Computed values

[PET-MAD-S 1.6 (machine-learned potential)] TiRuIrAl [P4mm]: bulk modulus B_0 = 200 GPa